rev-vdW-DF2//r2SCAN+rVV10 run on hydroxylated monoclinic HfO2(-111), with 2.3 terminal OH and 2.3 bridging OH per nm², reaction [C4H9S]* + HfCl4 → Cl* + [C4H9S]HfCl3* at a full inhibitor layer of butanethiol (bound by BuSH + OH* → C4H9S* + H2O; 3.8 per nm²), 1.31 nm² cell (remark: not checked against measurements) finished: reaction energy (from the separated reactants to the separated products) = 0.44 eV